Computed values

A neutral Cu vacancy (VCu) in Au2Cu3 (No. 166) (35-atom cell, Cu-rich) was studied in HSE06 (remark: doubtful: it includes the strain energy of another functional's geometry), where its defect formation energy equals 0.40 eV.